First-principles data

At the r2SCAN+rVV10 level, C6H19N4O7P (P21) shows a b-axis hole mass m_h,b of 16 m_e and an effective hole mass along the crystallographic c axis of 19 m_e.

According to r2SCAN+rVV10, Na2ThSnSe4 (#10) has an effective hole mass along a direction tilted 7° from the normal to the a–b plane of 0.33 m_e, a b-axis hole mass m_h,b of 1.5 m_e and a m_h* (7° from a) of 3.8 m_e.

At the r2SCAN+U+rVV10 level, TlYFeCl6 (#5) shows an a-axis hole effective mass of 8.0 m_e, a m_h* (⊥ ab plane) of 43 m_e and a b-axis hole mass m_h,b of 43 m_e.

According to r2SCAN meta-GGA, CsBaSiO3(OH) (#4) has a b-axis hole mass m_h,b of 6.8 m_e, a hole effective mass at 7° from the normal to the bc plane of 17 m_e and a hole effective mass m_h* at 7° from [001] of 38 m_e.

According to r2SCAN+U+rVV10, CsLiFe2Br8 (C2/m) has a b-axis hole mass m_h,b of 1.2 m_e and a m_h* (3° from a) of 6.4 m_e.

At the r2SCAN+rVV10 level, K2BaHgSb2 (#26) shows an a-axis hole effective mass of 0.25 m_e, an effective hole mass along the crystallographic c axis of 0.79 m_e and a b-axis hole mass m_h,b of 20 m_e.

At the r2SCAN+rVV10 level, C12H11ClO4S (#2) shows a m_h* (10° from a) of 2.8 m_e and a hole effective mass m_h* at 2° from [001] of 8.2 m_e.

At the r2SCAN+rVV10 level, C10H14Cl4N4Zn (#15) shows a hole mass along an axis tilted 16° from [101] of 3.6 m_e, a b-axis hole mass m_h,b of 4.4 m_e and a hole mass along an axis tilted 12° from [10−1] of 7.1 m_e.

According to r2SCAN+U, MgCrAs2O7 (#14) has an effective hole mass along a direction tilted 14° from the normal to the a–b plane of 14 m_e.

According to r2SCAN meta-GGA, Ag6OsF12 (R-3) has a m_h* (ab plane) of 21 m_e.

At the r2SCAN+rVV10 level, Na2AgPaBr8 (#10) shows an effective mass of holes in the [101] direction of 0.96 m_e and a b-axis hole mass m_h,b of 1.3 m_e.

According to r2SCAN meta-GGA, NaMn2Cr3S8 (#160) has a m_h* (ab plane) of 1.4 m_e and an effective hole mass along the crystallographic c axis of 0.39 m_e.